r²SCAN gives AlAs (F-43m) with O on 3.12% of the As sites (6.8×10²⁰ cm⁻³) (periodic array of neutral dopants, at the undoped r2SCAN lattice, site symmetry 3m) (remark: not checked against measurements) a mean nearest-neighbor distance of O of 2.254 Å, a shortest nearest-neighbor distance of O of 1.913 Å, a longest nearest-neighbor distance of O of 3.277 Å, a displacement of O from the lattice site of 0.71 Å, a magnetic moment per dopant of 1 μB and a mean nearest-neighbor distance of the replaced atom in the undoped host of 2.459 Å.